According to r2SCAN meta-GGA, the (010) facet of orthorhombic FePt₂ (space group Cmcm, orthorhombic) (top layer Fe, then Pt) has an E_vac − EF of 4.79 eV.

At the r2SCAN meta-GGA level, the (100) facet of tetragonal LaNiPN (space group P4/nmm, tetragonal) (top layer LaNiPN, then LaNiPN) shows an E_vac − EF of 2.96 eV.

According to r2SCAN meta-GGA, the (100) facet of tetragonal Sr₄Ca₃Mg (space group P4/mmm, tetragonal) (top layer Ca₃Mg, then 4 Sr) has an E_vac − EF of 2.94 eV.

At the r2SCAN meta-GGA level, the (101) facet of tetragonal Fe₇SnN₂ (space group P4/mmm, tetragonal) (top layer Fe (out of Fe₂N), then 2 Fe) shows an E_vac − EF of 4.03 eV.

According to r2SCAN meta-GGA, the (110) facet of orthorhombic ThFe₂Al₁₀ (space group Cmcm, orthorhombic) (top layer 2 Al, then Al) has an E_vac − EF of 4.34 eV.

At the r2SCAN meta-GGA level, the (100) facet of tetragonal La₂NiGa₁₂ (space group P4/nbm, tetragonal) (top layer 4 Ga, then 2 Ga) shows an E_vac − EF of 4.20 eV.

According to r2SCAN meta-GGA, the (101) facet of tetragonal LaRuSi₃ (space group I4mm, tetragonal) (top layer La, then Si) has an E_vac − EF of 2.25 eV.

According to r2SCAN meta-GGA, the (111) facet of cubic ScNi₂ (space group Fd3̄m, cubic) (top layer Sc, then Ni) has an E_vac − EF of 3.69 eV.